Simulation summary

F6KRe in R-3m was studied in DFT-r2SCAN, where its calculated band-gap energy equals 0.00 eV. Within DFT-r2SCAN, the (0001) surface plane of Co3FeNi3 in P63/m (10.0 Å thick layer) is found to have a calculated band-gap energy of 0.00 eV. Within HSE06+D3(BJ), GaIn3Se3Te in Cm is found to have a calculated band-gap energy of 0.65 eV. Cs2F12GeK2Sn in C2 was studied in DFT-r2SCAN, where its calculated band-gap energy equals 6.35 eV. A (110)-oriented film of AuCaLaPd (~10 Å thick, outermost Au replaced by Ni) was studied in SOGGA, where its calculated band-gap energy equals 0.00 eV. The (001) surface plane of Ba2O4Sc in I4/mmm (19.8 Å thick layer) was studied in DFT-r2SCAN, where its calculated band-gap energy equals 0.00 eV. Within DFT-HSE06, CdF2 in P42/mnm is found to have a calculated band-gap energy of 4.98 eV. When CdF2 (Fm-3m) is measured, the band gap is 8.0 eV (approximate value). The (010) surface plane of BeHgS2 in Pmn21 (22.9 Å thick layer) was studied in DFT-HSE06, where its calculated band-gap energy equals 2.04 eV. Within DFT-HSE06, the (100) surface plane of GaIn2Mg5 in I4/mmm (8.9 Å thick layer) is found to have a calculated band-gap energy of 0.00 eV. Ca2CdSi in Fm-3m was studied in DFT-PBEsol, where its calculated band-gap energy equals 0.00 eV. The (10-10) surface of Pt3Cu in R-3m (6.3 Å film) was studied in DFT-HSE06, where its calculated band-gap energy equals 0.00 eV. The (11-20) surface plane of AsC2PTi4 in P-6m2 (4.7 Å thick layer) was studied in DFT-HSE06, where its calculated band-gap energy equals 0.00 eV. Within DFT (LDA), Cd2PbSTe2 in P3m1 is found to have a calculated band-gap energy of 0.68 eV. Within DFT-r2SCAN, the (110) surface plane of MgSr2Zn in Fm-3m (11.2 Å thick layer) is found to have a calculated band-gap energy of 0.00 eV. Within DFT-r2SCAN, the (110) surface plane of GeMo2Si3 in P4mm (9.1 Å thick layer) is found to have a calculated band-gap energy of 0.00 eV. BaCu2Si in C2/m was studied in r²SCAN+SOC, where its calculated band-gap energy equals 0.00 eV. Al6Sr in P4/mmm was studied in DFT-PBEsol, where its calculated band-gap energy equals 0.00 eV. The (100) surface plane of PtRh2 in I4/mmm (6.8 Å thick layer) was studied in DFT-PBEsol, where its calculated band-gap energy equals 0.00 eV. Within DFT-r2SCAN, the (010) surface plane of Bi2GeSe5Sn in Cm (11.6 Å thick layer) is found to have a calculated band-gap energy of 1.14 eV. The (100) surface plane of Cu5Ge in C2/m (3.8 Å thick layer) was studied in DFT-HSE06, where its calculated band-gap energy equals 0.00 eV. Within DFT-r2SCAN, a (001)-oriented film of Al2GeMn (thickness ≈ 8 Å, indices referred to the ordered cell, In substituted for the outermost Al) is found to have a calculated band-gap energy of 0.00 eV. Within DFT-HSE06, the (11-20) surface plane of O6SbTeTl in P312 (5.3 Å thick layer) is found to have a calculated band-gap energy of 3.90 eV. Within DFT-HSE06, the (110) surface plane of CoCuPt2 in P4/mmm (7.6 Å thick layer) is found to have a calculated band-gap energy of 0.00 eV. Within BLYP, CoGaIrSc in F-43m is found to have a calculated band-gap energy of 0.00 eV. MgO4Ru in P2/c was studied in PBEsol+DMFT, where its calculated band-gap energy equals 0.00 eV. The (10-10) surface plane of N3ScZr2 in P-3m1 (11.1 Å thick layer) was studied in DFT-PBEsol, where its calculated band-gap energy equals 0.00 eV. Within DFT (LDA), Co3Ga in Pm-3m is found to have a calculated band-gap energy of 0.00 eV. Within DFT-HSE06, a (010)-oriented film of Pd6YZn5 (~12 Å thick ({110} of the parent tetragonal lattice), outermost Pd replaced by Li) is found to have a calculated band-gap energy of 0.00 eV. The (101) surface plane of Ni2Si3Ti in I4/mmm (11.0 Å thick layer) was studied in DFT-PBEsol, where its calculated band-gap energy equals 0.00 eV. Within DFT-PBEsol, Al4Co3Ni in Cmmm is found to have a calculated band-gap energy of 0.00 eV. Within DFT-HSE06, a (101)-oriented film of AgMgSc4 (~13 Å thick, outermost Sc replaced by Y) is found to have a calculated band-gap energy of 0.00 eV. Within HISS+SOC, hexagonal strontium nickelate in P63/mmc is found to have a calculated band-gap energy of 3.87 eV.